{"formula": "LaC", "sg": "C2/m", "xc": "r²SCAN", "states at the Fermi level [per eV per atom]": 0.43}
{"formula": "CaNiCuSi", "sg": "R3m", "xc": "r²SCAN", "states at the Fermi level [per eV per atom]": 0.38}
{"formula": "La3Pd7Ge2", "sg": "I4/mmm", "xc": "r²SCAN", "states at the Fermi level [per eV per atom]": 0.54}
{"formula": "Hf4AgIn5", "sg": "P4/mmm", "xc": "r²SCAN", "states at the Fermi level [per eV per atom]": 0.50}